DFT results

Crystal & System & Functional & Remark & Binding energy (positive if bound) relative to 2 separate atoms of interstitial H 5.0 Å into the amorphous GeO2 (Fermi level at the VBM of Ge) [eV] & Binding energy (positive if bound) relative to 2 separate atoms of interstitial H 5.0 Å into the amorphous GeO2 (Fermi level at mid-gap of Ge) [eV] & Binding energy (positive if bound) relative to 2 separate atoms of interstitial H 5.0 Å into the amorphous GeO2 (Fermi level at the CBM of Ge) [eV] \\
\hline
(V_O + 2H) defect near the interface of GeO2 with the Ge(001) substrate & 0.4 Å into the amorphous GeO2 from interface 1 & HSE06 & one site in one model; not checked against measurements & 0.65 & 1.31 & 0.96 \\